{"compound": "TiCrN (titanium chromium nitride)", "space_group": "P3m1", "method": "RPBE", "enthalpy of formation [eV per atom]": -0.9}